compound	symmetry	functional	bulk modulus B [GPa]
hexagonal LaZnGe	P6_3/mmc, no. 194	DFT-HSE06	75
Fe4Ag3Pt2	Imm2	PET-OMat-S (machine-learned potential)	109
orthorhombic TiV2C2	Immm, no. 71	PET-MAD-S 1.6 (machine-learned potential)	195
cubic Sc3GeN	Pm-3m, no. 221	DFT-HSE06	125
orthorhombic MoRu2Co	Pmm2, no. 25	SevenNet-l3i5 (machine-learned potential)	267
La6As2P3Te	C2/m	DFT-PBEsol	74
orthorhombic Pd4NiCuSn2	Pmmm, no. 47	DFT-HSE06	155
AuGeSb	P213	PET-MAD-S 1.6 (machine-learned potential)	89
orthorhombic YGaO3	Imma, no. 74	DFT-r2SCAN	190
CoCuP	F-43m	DFT-PBEsol	188
triclinic C6H14Fe2N4O4Te2	P-1, no. 2	rVV10	12
monoclinic ZnWS4	P2/c, no. 13	PET-OMAD-S (machine-learned potential)	24